{"compound": "Ga1 In5 Se3 Te3", "space_group": "Cm, No. 8", "system": "2D sheet, 1 layer", "method": "r2SCAN+D3(BJ)", "EA [eV]": 3.94}
{"compound": "boron nitride", "space_group": "Fmm2, No. 42", "system": "2D sheet, 1 layer", "method": "GGA-PBE", "EA [eV]": 1.21, "experimental value": "BN (cubic, F-43m): electron affinity = -0.3 eV"}
{"compound": "ordered AlTe0.5Se0.5", "space_group": "R3m, No. 160", "system": "2D sheet, 1 layer", "method": "HSE", "remark": "doubtful", "EA [eV]": 3.41}
{"compound": "Ga1 In2 P3", "space_group": "I-4m2, No. 119", "system": "(100) slab, 6.1 Å film", "method": "HSE06@PBE", "EA [eV]": 4.56}
{"compound": "As3 Bi2 Br3 In2", "system": "neutral As-on-In antisite defect (AsIn) (next to 1 As and 5 Br) in a sheet, 20-atom cell", "method": "HSE06@PBE", "remark": "doubtful", "EA [eV]": 4.67}
{"compound": "La4 O1 S5", "space_group": "Cm, No. 8", "system": "(010) slab, 8.6 Å film", "method": "PBE+D3(BJ)", "EA [eV]": 2.03}
{"compound": "Ga2SeS", "space_group": "P3m1", "system": "sheet, 1 layer", "method": "r2SCAN+D4", "remark": "doubtful", "EA [eV]": 3.75}
{"compound": "1T-SnSSe", "system": "2D sheet, 5 layers", "method": "HSEsol", "remark": "doubtful", "EA [eV]": 4.98}